Computed values

We ran r²SCAN+D3(BJ) on Hf3PtSe8 (P1) (-3% biaxial strain in the (001) plane) and found that its volume per atom is 23.4 A^3/atom.
When C$_{10}$H$_{14}$O$_{4}$Pt (P$\bar{1}$, #2) is calculated with r²SCAN+rVV10 (remark: doubtful), the directional harmonic mean hole mass ⟨1/m$_{h}$*⟩⁻¹ is 2.193 m_e.
When Hg$_{4}$SSe$_{2}$Te (Pmm2, #25) is calculated with SCAN+rVV10 (remark: doubtful: it includes the strain energy of another functional's geometry), the total-energy difference E − E(ordered P$\bar{4}$m2) is 2.369 meV per atom.
When Hf$_{2}$FeCd (P4/mmm, #123) is calculated with PET-OMat-S (machine-learned potential), the isotropic shear modulus μ (Hill approximation) is 26.60 GPa, the Hill-averaged Young's modulus is 73.55 GPa, the stiffness matrix element C11 is 162.2 GPa, the stiffness matrix element C12 is 47.89 GPa, the stiffness matrix element C13 is 100.1 GPa and the stiffness matrix element C33 is 122.2 GPa.
When TiV$_{2}$Mo (Immm, #71) is calculated with PBEsol (remark: without LO-TO splitting), the highest optical phonon frequency at Γ is 296 cm⁻¹.
When MgAl$_{2}$SiO$_{6}$ (P$\bar{3}$m1, #164) is calculated with r²SCAN+D3(BJ), the absorption edge at α = 10 μm⁻¹ is 6.694 eV, the reflectance at 589 nm is 7.077 %, the real refractive index (589 nm) is 1.725, the k at 589 nm is 0.001, the real refractive index (193 nm) is 1.968 and the k at 193 nm is 0.114.
We ran r2SCAN on ordered Sc$_{0.625}$Ga$_{0.375}$N (Cmm2, #35) and found that its directional harmonic mean hole mass ⟨1/m$_{h}$*⟩⁻¹ is 0.478 m_e and its total-energy difference E − E(ordered P2/m) is -1.527 meV per atom.
We ran LDA on CrPt$_{3}$ (P6$_{3}$/mmc, #194) (↑↑↓↓) and found that its largest on-site spin moment is 2.190 Bohr magnetons and its ΔE relative to the FM-initialised state is 23.78 meV per Cr atom. Experimentally, CrPt3 (Pm-3m) has an ordered moment of 2.22 μB (for Cr, 300 K, ordered alloy).
When Ag$_{2}$Cu$_{4}$Ir (Imm2, #44) is calculated with PET-OMAD-S (machine-learned potential), the ΔH$_{f}$ is 0.19 eV/atom.
We ran r2SCAN on Sn3CoNi12 (P4/mmm) and found that its D$_{calc}$ is 9.583 g/cm3, its mean nearest-neighbor separation is 2.535 Å, its lattice parameter a is 3.663 Å, its c is 14.46 Å and its average Sn-site bond length (12 nearest neighbors) is 2.609 Å.
We ran PBEsol on HfZrTi2O8 (Cm) (-1.6% biaxial strain in the (001) plane) and found that its directional harmonic mean hole mass ⟨1/m$_{h}$*⟩⁻¹ is 1.759 m_e, its strain energy is 4.867 meV per atom and its average of the two in-plane principal stresses (tension taken as positive) is -2.954 GPa.
When MgAg$_{5}$Al$_{4}$ (P4/mmm, #123) is calculated with r²SCAN-L, the volume per atom is 17.0 A^3/atom.
When GeCO4 (I-4) is calculated with optB86b-vdW (remark: doubtful), the directional harmonic mean hole mass ⟨1/m$_{h}$*⟩⁻¹ is 3.755 m_e.
When Ga2AlB2As5 (R3m) (R3m order with 40% unlike pairs) is calculated with PBEsol, the volume per atom is 19.0 A^3/atom.
We ran MS0 on HfO$_{3}$ (Cmcm, #63) and found that its electron band mass is 0.92 m_e.
We ran PBEsol on NbIr2Ru (Cmcm) and found that its volume per atom is 14.5 A^3/atom.